the gas-phase dissociative electron attachment e⁻ + FeCp(SiH3)(CO) → FeCp(SiH3)⁻ + CO was studied in ωB97M-V//ωB97X-D3(BJ) (remark: not checked against measurements; far from the other functionals), where its 0 K thermochemical limit for the reaction equals -0.53 eV. Within PBE0-D3(BJ)//ωB97X-D3(BJ), dissociative electron attachment to gas-phase MoCl₂(OH) producing MoCl₂⁻ and OH (remark: not checked against measurements) is found to have a 0 K thermochemical limit for the reaction of 1.80 eV. the gas-phase dissociative ionization e⁻ + TeHEt → TeH⁺ + C2H5 + 2 e⁻ was studied in ωB97M-V//ωB97X-D3(BJ) (remark: not checked against measurements), where its 0 K thermochemical limit for the reaction equals 11.16 eV. Within r2SCAN-D4//ωB97X-D3(BJ), the gas-phase dissociative ionization e⁻ + MoO2(acac) → MoO(acac)⁺ + O + 2 e⁻ (acac: acetylacetonato) (remark: not checked against measurements) is found to have a 0 K thermochemical limit for the reaction of 13.19 eV.